Calculated properties

layered hexagonal (held flat) Al0.67Sc0.33N with B on 8.33% of the cation sites (clamped to the wurtzite phase's (0001) plane at -3% biaxial strain, one quasi-random Al28Sc16B4N48 cell) was studied in HSE06 on r2SCAN+rVV10 geometries (remark: not checked against measurements), where its highest filled level relative to the wurtzite film's (aligned at the anions) equals 0.18 eV and its lowest empty level relative to the wurtzite film's (aligned at the anions) equals -0.33 eV.

layered hexagonal Al0.67Sc0.33N alloyed with La (8.33% of the cation sublattice), flat layers imposed (lattice-matched in plane to wurtzite (0001), biaxially strained by +3%, one SQS supercell (Al28Sc16La4N48)) was studied in HSE06 on r2SCAN+rVV10 geometries (remark: not checked against measurements), where its highest filled level relative to the wurtzite film's (aligned at the anions) equals 0.77 eV and its lowest empty level relative to the wurtzite film's (aligned at the anions) equals -0.65 eV.

layered hexagonal AlN alloyed with Lu (16.7% of the cation sublattice), flat layers imposed (lattice-matched in plane to wurtzite (0001), biaxially strained by 0%, one SQS supercell (Al40Lu8N48)) was studied in HSE06 on r2SCAN+rVV10 geometries (remark: not checked against measurements), where its highest filled level relative to the wurtzite film's (aligned at the anions) equals 1.46 eV and its lowest empty level relative to the wurtzite film's (aligned at the anions) equals -0.11 eV.

layered hexagonal (held flat) GaN with Y on 8.33% of the cation sites (clamped to the wurtzite phase's (0001) plane at -3% biaxial strain, one quasi-random Ga44Y4N48 cell) was studied in HSE06 on r2SCAN+rVV10 geometries (remark: not checked against measurements), where its highest filled level relative to the wurtzite film's (aligned at the anions) equals -0.08 eV and its lowest empty level relative to the wurtzite film's (aligned at the anions) equals -0.57 eV.